Simulation summary

At the DFT-r2SCAN level, monoclinic KAgMgSiO4 (Pc) shows a shear modulus of 31 GPa and an elastic modulus (E) of 81 GPa.
At the DFT-r2SCAN level, triclinic ScTi5N4 (P-1) shows a mass per unit volume of 4.78 g cm⁻³, an energy above the lowest-energy combination of other phases of 29 meV atom⁻¹, a cohesive energy (E_coh) of 6.34 eV atom⁻¹ and a density of states at the Fermi level of 0.39 per eV per atom.